DFT results

According to DFT-r2SCAN, Rb2AuGaH6 (space group Cm) has an occupation n_4p per Ga atom of 2.2, an occupied Ga 4p band centre relative to the VBM of -1.62 eV, an occupation n_1s per H atom of 1.2 and an occupied H 1s band centre relative to the VBM of -2.09 eV.